Computed values

α-Al2O3 [R-3c], Ni on Al's site, net spin 2 μB at charge -1 and 1 μB at charge -2 by DD-r2SCAN → mass-weighted displacement ΔQ between the charge states (-1/-2) 2.38 amu^½ Å, largest displacement of an atom between the charge states (-1/-2) 0.25 Å
baddeleyite (ZrO<sub>2</sub>), bismuth incorporated on the zirconium sublattice, M<sub>tot</sub> = 0 μ_B at q = +1, M<sub>tot</sub> = 1 μ_B at q = 0 by DFT (r2SCAN) (remark: one charge is never the lowest (negative U)) → mass-weighted displacement ΔQ between the charge states (+1/0) 1.43 amu^½ Å, largest displacement of an atom between the charge states (+1/0) 0.13 Å
diamond (C), pair made of a single vacancy and substitutional beryllium, M<sub>tot</sub> = 0 μ_B at q = 0, M<sub>tot</sub> = 1 μ_B at q = -1 by DD-r2SCAN → mass-weighted displacement ΔQ between the charge states (0/-1) 1.05 amu^½ Å, largest displacement of an atom between the charge states (0/-1) 0.33 Å
B1 MgO, oxygen monovacancy, M<sub>tot</sub> = 1 μ_B at q = +1, M<sub>tot</sub> = 0 μ_B at q = 0 by HISS → mass-weighted displacement ΔQ between the charge states (+1/0) 1.33 amu^½ Å, largest displacement of an atom between the charge states (+1/0) 0.09 Å
beta-Si3N4 [P63/m], Al on Si's site next to C on Si's site, net spin 0 μB at charge -1 and 1 μB at charge -2 by HISS (remark: the pair isn't bound at some charges) → mass-weighted displacement ΔQ between the charge states (-1/-2) 3.55 amu^½ Å, largest displacement of an atom between the charge states (-1/-2) 0.50 Å
wurtzite GaN [P63mc], Zn on Ga's site next to a vacancy of Ga, net spin 0 μB at charge 0 and 1 μB at charge -1, in a metastable form at charge -1 by hybrid DFT (HSE06) (remark: the same atoms are lower as another defect) → mass-weighted displacement ΔQ between the charge states (0/-1) 2.17 amu^½ Å, largest displacement of an atom between the charge states (0/-1) 0.12 Å
O interstitial near the interface of SiO<sub>2</sub> on the (0001) and (000-1) faces of 4H-SiC, model 3, 5.6 Å from interface 1 into the 4H-SiC, Si-face (0001) 4H-SiC in contact with SiO<sub>2</sub>, 1×C + 2×Si bonds for Q = +2, 4×Si bonds for Q = -2 by hybrid DFT (HSE06) (remark: one site in one model; a metastable level; a charge may be bound only by the small cell; its depth differs with its charge; this method missed its lab check; includes rebonding) → mass-weighted displacement ΔQ between the charge states (-1/-2) 16.2 amu^½ Å
diamond-cubic Ge [Fd-3m], pair made of the lithium interstitial and a single vacancy, M<sub>tot</sub> = 2 μ_B at q = -1, M<sub>tot</sub> = 1 μ_B at q = -2 by HISS (remark: the spin is unsure) → mass-weighted displacement ΔQ between the charge states (-1/-2) 3.39 amu^½ Å, largest displacement of an atom between the charge states (-1/-2) 0.31 Å
α-quartz SiO<sub>2</sub> [P3<sub>2</sub>21], pair made of tin incorporated on the silicon sublattice and phosphorus incorporated on the silicon sublattice, spin state with total moment 1 μB for defect charge 0 and 0 μB for defect charge -1, metastable form of the defect at charge 0 by HISS → mass-weighted displacement ΔQ between the charge states (0/-1) 7.32 amu^½ Å, largest displacement of an atom between the charge states (0/-1) 0.94 Å
ordered Hf<sub>0.5</sub>Zr<sub>0.5</sub>O<sub>2</sub> [Pc], nitrogen incorporated on the oxygen sublattice, O site, 2 Hf + 2 Zr neighbours at a mean 2.19 Å, net moment 1 μB at charge +6 and 0 μB at charge +5 by HISS (remark: it has rearranged away from the named sites; one charge is never the lowest (negative U); an unsure charge correction; a lower structure may be missing) → mass-weighted displacement ΔQ between the charge states (+6/+5) 3.69 amu^½ Å, largest displacement of an atom between the charge states (+6/+5) 0.18 Å
B4 ZnO, pair made of a zinc monovacancy and silver incorporated on the zinc sublattice, M<sub>tot</sub> = 1 μ_B at q = -2, M<sub>tot</sub> = 0 μ_B at q = -3 by HISS (remark: the pair isn't bound at some charges; an unsure charge correction) → mass-weighted displacement ΔQ between the charge states (-2/-3) 5.64 amu^½ Å, largest displacement of an atom between the charge states (-2/-3) 0.54 Å
4H-SiC [P6<sub>3</sub>mc], pair made of the hydrogen interstitial and titanium incorporated on the silicon sublattice, Si k-site, spin moment 1 μB at q = 0, 0 μB at q = -1, not the ground-state structure at q = 0 but a metastable one by DFT (r2SCAN) (remark: one charge is never the lowest (negative U)) → mass-weighted displacement ΔQ between the charge states (0/-1) 0.96 amu^½ Å, largest displacement of an atom between the charge states (0/-1) 0.10 Å